crystal	system	method	remark	result
amorphous Si3N4 with 4.3 NH2 and 4.3 NH per nm²	reaction [C6H5S]* + Mo(CO)6 → [C6H5S]Mo(CO)5* + CO at a full inhibitor layer of benzenethiol (bound by PhSH + NH2* → C6H5S* + NH3; 3.4 per nm²), 1.16 nm² cell	rev-vdW-DF2//r2SCAN+rVV10	not checked against measurements; its edge-sharing tetrahedra may be unusually reactive; one patch of a glass that a learned potential made; the slab has a lower form	ΔE_r for forming the adsorbed products from the non-interacting reactants 1.79 eV
F* + NH3* → HF* + NH2* on Si-terminated tetragonal MoSi2(112)	-	RPBE//rev-vdW-DF2	not checked against measurements	reaction energy at infinite separation of the adsorbed species 1.33 eV
the reaction CH2NH* → CH2N* + H* on Ni/Si-terminated NiSi(111)	-	rev-vdW-DF2	not checked against measurements	reaction energy at infinite separation of the adsorbed species -0.04 eV
elementary step H2* + F* → HF* + H* on RuAl(100) with Al termination	-	RPBE//rev-vdW-DF2	not checked against measurements	reaction energy at infinite separation of the adsorbed species 1.55 eV
clean (110) facet of Mo	reaction MoO2Br2 → MoOBr2* + O*, 1.12 nm² cell	r2SCAN+rVV10	not checked against measurements	ΔE_r for forming the adsorbed products from the non-interacting reactants -6.07 eV
Si(100)-(2×1), with one H on each dimer atom	etch step F2(g) → F (on a further Si and a further Si) + F (on its neighbour Si), with the surface's Si-Si parted (the first reaction of F2 near the Ge-Si dimer bond of (*Si)2(*SiH)GeH; Ge in place of the reacting Si atom), 1.18 nm² cell	RPBE//r2SCAN+rVV10	not checked against measurements	reaction energy with the separated reactants as the zero of energy -5.04 eV
the reaction CH2C(CH)O* + O* → CHC(CH)O* + OH* on Ru(10-15)	-	rev-vdW-DF2	not checked against measurements	reaction energy at infinite separation of the adsorbed species 0.43 eV
reaction Mo(N(CH3)2)4* → Mo(N(CH3)2)3* + N(CH3)2* on Mo/N-terminated β-Mo2N(001)	-	optB88-vdW//rev-vdW-DF2	this method puts whole depositions too far uphill	reaction energy at infinite separation of the adsorbed species -1.52 eV
surface reaction NH2_ads + O_ads → NH_ads + OH_ads on Al-terminated θ-CuAl2(001)	-	rev-vdW-DF2	not checked against measurements	reaction energy at infinite separation of the adsorbed species 0.54 eV
reaction WO(Cp)* → WO* + (Cp)* on W(110)	-	rev-vdW-DF2	this method puts whole depositions too far uphill	reaction energy at infinite separation of the adsorbed species 0.37 eV
SiCl3N(CH3)2* dissociation to N(CH3)2* + SiCl3* on NiSi2(111)-Si	-	optB88-vdW//rev-vdW-DF2	not checked against measurements	reaction energy at infinite separation of the adsorbed species -0.73 eV
amorphous SiO2 film surface with an areal OH density of 4.1/nm²	reaction O-H* + MoO2Cl2 → O-MoO2Cl* + HCl at a full inhibitor layer of butanoic acid (bound by nPrCOOH + OH* → C4H7O2* + H2O; 3.4 per nm²), 1.45 nm² cell	r2SCAN+rVV10	not checked against measurements; one patch of a glass that a learned potential made; the slab has a lower form	ΔE_r for forming the adsorbed products from the non-interacting reactants 0.69 eV
dissociation of adsorbed BH2F into adsorbed BH2 and F on Rh(111)	-	RPBE//rev-vdW-DF2	not checked against measurements	reaction energy at infinite separation of the adsorbed species -0.09 eV
(111) surface of platinum carrying 3.7 F per nm² on the terrace	etch step *PtF3 + *F → PtF4(g) (the Pt is an adatom, and takes F from the terrace), 1.07 nm² cell	r2SCAN+rVV10	not checked against measurements; its electronic state is in doubt; the open-shell product is less sure	energy of reaction with the products at infinite separation 2.83 eV; product desorption energy 2.83 eV; product desorption energy, starting from its lowest-energy adsorption mode found 3.06 eV
AlI_ads + H_ads → Al_ads + HI_ads on aluminum-terminated Al3Ti(110)	-	RPBE//rev-vdW-DF2	this method puts whole depositions too far uphill	reaction energy at infinite separation of the adsorbed species 1.48 eV
reaction cyclo[CCCHCHCH]* → CCHCHCHC* on Si/Ti-terminated C54-TiSi2(131) (axes a < b < c)	-	rev-vdW-DF2	not checked against measurements	reaction energy at infinite separation of the adsorbed species 0.48 eV
clean (111) facet of Cu	reaction Hf(MeCp)2Me(OMe) → Hf(MeCp)2(OMe)* + Me* (Hf(MeCp)2Me(OMe) = methoxo(methyl)bis(methylcyclopentadienyl)hafnium) at a full inhibitor layer of acetylacetone (enol) (bound by Hacac → C5H7O2* + ½ H2; 2.7 per nm²), less one molecule per cell,, 1.48 nm² cell	r2SCAN+rVV10	not checked against measurements; the inhibitors move aside, over an unknown barrier	ΔE_r for forming the adsorbed products from the non-interacting reactants -0.58 eV
amorphous HfO2 film surface with an areal OH density of 6.7/nm²	reaction O-[C3H7Cl2Si]* + Hf(NMe2)4 → O-Hf(NMe2)3* + [C3H7Cl2Si]NMe2* (Hf(NMe2)4 = tetrakis(dimethylamido)hafnium) at a full inhibitor layer of trichloro(propyl)silane (bound by Si(nPr)Cl3 + H* → SiC3H7Cl2* + HCl; 2.5 per nm²), less one molecule per cell,, 1.19 nm² cell	HSE06-D3(BJ)//r2SCAN+rVV10	not checked against measurements; one patch of a glass that a learned potential made	ΔE_r for forming the adsorbed products from the non-interacting reactants -1.10 eV
hydroxylated MgO(111), with 13.1 bridging OH per nm²	reaction OH* + aniline → NHPh* + H2O (surface group's replacement), 0.91 nm² cell	RPBE//r2SCAN+rVV10	not checked against measurements; the product isn't quite the equation's	net reaction energy including product desorption, from separated reactants to separated products 1.57 eV; reaction energy excluding product desorption (separated reactants to adsorbed products) 2.29 eV
pristine TiN(100)	reaction TiCl4 → TiCl3* + Cl*, 1.16 nm² cell	rev-vdW-DF2//r2SCAN+rVV10	not checked against measurements; the path was followed in a higher electronic state	ΔE_r for forming the adsorbed products from the non-interacting reactants -2.76 eV
elementary step Ir(CH2CHCH2)* + O* → Ir(CH2CCH2)* + OH* on Ir(111)	-	RPBE//rev-vdW-DF2	this method puts whole depositions too far uphill	reaction energy at infinite separation of the adsorbed species 1.02 eV
the reaction Al(C2H5)(MeCp)* → Al(C2H5)* + (MeCp)* on Al/Sc-terminated Al3Sc(111)	-	RPBE//rev-vdW-DF2	this method puts whole depositions too far uphill	reaction energy at infinite separation of the adsorbed species -0.92 eV
hydrogen-covered silicon (001)-2×1 surface containing rebonded SB steps	reaction Cl(g) + H* → HCl(g) (abstraction by a radical) at a surface Si atom that is rebonded to a step, 4.73 nm² cell	rev-vdW-DF2//r2SCAN+rVV10	not checked against measurements; the path is probably at a poor site	net reaction energy including product desorption, from separated reactants to separated products -1.13 eV; reaction energy excluding product desorption (separated reactants to adsorbed products) -1.37 eV; desorption energy of the gaseous product 0.24 eV
reaction SiOCH(CH2N(CH3)2)(CH3)* → dmap* + Si* on Ni-terminated δ-Ni2Si(100) (axes b < a < c)	dmap: 1-dimethylamino-2-propoxide	optB88-vdW//rev-vdW-DF2	not checked against measurements; the surface itself rearranges	reaction energy at infinite separation of the adsorbed species 0.19 eV